DFT results

Formula, Space group, Functional, Result
Au8Ga2Sn, C2/m, r2SCAN meta-GGA, "ε″ (interband, 3 eV) 7.5; ε″ (interband, 5 eV) 5.0"
Y3Se2, P-3m1, HSE06 hybrid DFT, highest Y on-site moment magnitude within atom-centered spheres 0.10 Bohr magnetons
ScV2Al20, Fd-3m, r2SCAN meta-GGA, plasma frequency 2.61 eV; Fermi velocity vF (rms) 3.71 ×10⁵ m/s; ρ0 × λ 29.9 ×10⁻¹⁶ Ω m²
BaCaAu2In2, P-3m1, r2SCAN meta-GGA, n(In 5p) per atom summed over filled states 2.7; normalized first moment of the occupied In 5p projected density of states about EF -2.03 eV